Calculated properties

- manganese phosphide (MnP) [Cmcm]: PBEsol electronic DOS in a window of about ±0.2 eV centered on the Fermi energy 0.737 states/eV per atom, average Fermi velocity 2.088 10⁵ m/s
- Al$_2$Ga$_3$N$_4$As [R3m]: OFR2 (remark: doubtful) electronic DOS in a window of about ±0.2 eV centered on the Fermi energy 0.138 states/eV per atom
- SnCdS2 [P-3m1], on the lattice of SnHgS2: AM05 electronic DOS in a window of about ±0.2 eV centered on the Fermi energy 0.242 states/eV per atom, average Fermi velocity 3.816 10⁵ m/s
- ErPtP [F-43m]: PBEsol+SOC electronic DOS in a window of about ±0.2 eV centered on the Fermi energy 2.228 states/eV per atom, maximum site-projected spin moment 2.543 μB, max. abs. orbital moment on a single atom 3.289 μB
- AlCo$_4$Nb [F$\bar{4}$3m], under uniaxial strain of +0.75% in the [001] direction: HSE06 electronic DOS in a window of about ±0.2 eV centered on the Fermi energy 0.553 states/eV per atom, strain energy per atom 0.413 meV atom⁻¹, uniaxial tensile stress (negative in compression) 1.538 GPa
- NaCl-type gallium telluride, under uniaxial strain of -3% in the [111] direction: revTPSS electronic DOS in a window of about ±0.2 eV centered on the Fermi energy 0.397 states/eV per atom, average Fermi velocity 11.34 10⁵ m/s, strain energy per atom 2.472 meV atom⁻¹, uniaxial tensile stress (negative in compression) -1.290 GPa
- Ge$_4$Si$_3$C [Pm], under biaxial strain of -1.2% in the (100) plane: r²SCAN electronic DOS in a window of about ±0.2 eV centered on the Fermi energy 0.102 states/eV per atom, strain energy per atom 3.666 meV atom⁻¹, average in-plane stress (σ$_{xx}$ + σ$_{yy}$)/2 (tensile > 0) -2.643 GPa
- InAu$_5$ [R32]: r²SCAN electronic DOS in a window of about ±0.2 eV centered on the Fermi energy 0.283 states/eV per atom, direction-averaged ω$_p$ 7.648 eV, Drude ħω_p (ab-plane component) 7.598 eV, Drude ħω_p (c-axis component) 7.748 eV, ρ × λ (directional average) 10.69 10⁻¹⁶ Ω m², in-plane ρλ product 10.69 10⁻¹⁶ Ω m²